{"compound": "Pd8CuIn2", "system": "(100)-cut slab, with a thickness of about 13 Å, orientation given in the ordered crystal's own axes", "method": "SG4", "computed band gap [eV]": 0.00}
{"compound": "monoclinic PbCuF4", "space_group": "C2/m", "method": "HSE06", "computed band gap [eV]": 4.02}
{"compound": "rhombohedral OsTlO3", "space_group": "R-3", "system": "(11-20) facet, thickness t = 5.4 Å", "method": "HSE06", "computed band gap [eV]": 0.46}
{"compound": "tetragonal Au3Cu", "space_group": "I4/mmm", "system": "(100) facet, thickness t = 5.9 Å", "method": "HSE12s", "computed band gap [eV]": 0.00, "experimental value": "bulk Au3Cu (ordered L1_2, Pm-3m): band gap = 0 eV (metallic, no gap)"}
{"compound": "hexagonal SrZn2", "space_group": "P6_3/mmc", "system": "(10-10) facet, thickness t = 10.0 Å", "method": "HSEsol", "computed band gap [eV]": 0.00}
{"compound": "tetragonal UCuAs2", "space_group": "P4/nmm", "method": "HSE06", "computed band gap [eV]": 0.00}
{"compound": "AgZn2AlO4", "space_group": "Fmm2", "method": "HSE06", "computed band gap [eV]": 1.88}
{"compound": "cubic YPo", "space_group": "Fm-3m", "system": "(10-10) facet, thickness t = 3.8 Å", "method": "PBEsol", "computed band gap [eV]": 0.00}